DFT results

We ran r²SCAN on In_{Pd} (site 3 of 3) in YPd6Cu6 [C2/m] (substituted fraction x = 1/12) and found that its substitutional energy is -0.19 eV.
When W_{Ta} in Ta2Nb4Si5 [C2/c] (substituted fraction x = 1/8) is calculated with SG4 (remark: doubtful: it includes the strain energy of another functional's geometry), the substitutional energy is 0.53 eV.
When Re substituting for Ta in TaTe4 [C2/c] (1 in 6) is calculated with TM (remark: doubtful: it includes the strain energy of another functional's geometry), the substitutional energy is 2.08 eV.
We ran PET-OMat-S (machine-learned potential) on Na_{Zr} in Zr2Fe2In [P4/mbm] (substituted fraction x = 1/12) and found that its substitutional energy is 2.67 eV.
We ran GGA-PBEsol on Mo substituting for Ta (site 2 of 3) in TiTa5C3 [R3] (1 in 20) and found that its substitutional energy is 0.56 eV.
When Br substituting for Se in Cu3AsSe4 [P-43m] (1 in 16) is calculated with GGA-PBEsol, the substitutional energy is -0.31 eV.
When Au_{Pt} in Pt2Si3 [P63/mmc] (substituted fraction x = 1/16) is calculated with HSE (remark: doubtful: it includes the strain energy of another functional's geometry), the substitutional energy is 2.16 eV.
When Ga substituting for Zn (next to 4 Se) in Hg4Zn2Se3Te3 [P3m1] (1 in 6) is calculated with OFR2 (remark: doubtful: it includes the strain energy of another functional's geometry), the substitutional energy is 0.77 eV.
When As_{Ge} in Sc5Ge2Te2 [Cmce] (substituted fraction x = 1/8) is calculated with HSE, the substitutional energy is -0.68 eV.
We ran r²SCAN on Bi_{Se} in SnSe [I4/mmm] (substituted fraction x = 1/18) and found that its substitutional energy is 1.68 eV.
We ran SevenNet-0+D3(BJ) (machine-learned potential) on Ti_{Bi} (site 2 of 3) in Bi3InSe6 [Cm] (substituted fraction x = 1/9) and found that its substitutional energy is -1.92 eV.
We ran SCAN+rVV10 on Pd substituting for W in WGe2 [I4/mmm] (1 in 9) (remark: doubtful: it includes the strain energy of another functional's geometry) and found that its substitutional energy is 0.63 eV.
We ran r²SCAN on P substituting for S (site 5 of 5) in Cd8S5Te3 [Cm] (1 in 10) and found that its substitutional energy is 2.07 eV.
When Cd_{Sc} in Sc4AlN5 [I4/m] (substituted fraction x = 1/12) is calculated with r²SCAN, the substitutional energy is 6.62 eV.
We ran r²SCAN on Pb substituting for Sn (site 3 of 3) in Ca2Ag3AlSn4 [C222] (1 in 12) and found that its substitutional energy is 0.41 eV.
We ran r²SCAN on Ni_{Ir} in VMnIr2 [P4/mmm] (substituted fraction x = 1/16) (remark: doubtful) and found that its substitutional energy is 0.55 eV.